We ran DD-RSH-CAM on substitutional I on the Te site in BiSbTe3 (#10) (ordered alloy, 2n site, 1 Sb + 2 Bi nearest neighbours at a mean 3.04 Å) and found that its r_min(I–Bi), charge state q = +1 is 3.24 angstrom and its displacement of I from the lattice site in charge state +1 is 0.04 angstrom.